* monoclinic hafnium(IV) oxide (P2_1/c, no. 14), O interstitial (O_i), charge -2, C1 symmetry, atom: the defect's O, with 3 Hf and 4 O as neighbours: r²SCAN on-site IFC along the stiffest principal axis (rest of the lattice fixed) 22.2 eV/Å², on-site force constant along the intermediate principal axis (all other atoms fixed) 17.6 eV/Å², self-force constant along the softest principal axis with the rest of the lattice frozen 7.07 eV/Å²